crystal	symmetry	system	functional	remark	result
NiGe	F-43m	-	MACE-MPA-0 (machine-learned potential)	-	relative total energy (Pm-3m phase taken as zero) 337.8 meV/atom
GaBP2	R3m, rhombohedral	-	rev-vdW-DF2	-	computed Eg (direct) 1.166 eV
Al2CuAgS4	I-4, tetragonal	-	r²SCAN	doubtful: it includes the strain energy of another functional's geometry	enthalpy of formation -0.94 eV atom⁻¹
CrNaO2	C2/m, monoclinic	-	GGA-PBEsol	-	density 4.428 g/cc; mean nearest-neighbour distance 2.086 angstrom; unit-cell edge length a 5.047 angstrom; lattice constant b 2.982 angstrom; c lattice constant 5.607 angstrom; angle between the a and c axes of the conventional cell 108.0 deg
AlCu9PtIr	Imm2, orthorhombic	-4.5% biaxial strain in the (001) plane, other dimensions held	PW91	-	electronic density of states near the Fermi level (within about 0.4 eV) 0.350 states/eV per atom
CdI2	-	two-dimensional (2D) nanosheet, +1.5% biaxial strain in its plane	HSE06@PBE	-	computed Eg 3.45 eV
half-Heusler NiHfSi	-	-	GGA-PBE	-	electron effective mass 0.63 m0
HfNbO4	P21	-	PET-OMat-S (machine-learned potential)	-	compression modulus 204 GPa